Calculated properties

| formula | case | functional | shortest N–Ir bond length between adsorbate and surface [Å] | intra-adsorbate N–H bond length [Å] | d(N–N) in the adsorbate [Å] |
|---|---|---|---|---|---|
| N2H4 adsorbed on the (111) face of iridium with an existing adlayer of 1.2 EtCp/nm² | 1.61 nm² cell | rev-vdW-DF2 | 2.14 | 1.03 | 1.45 |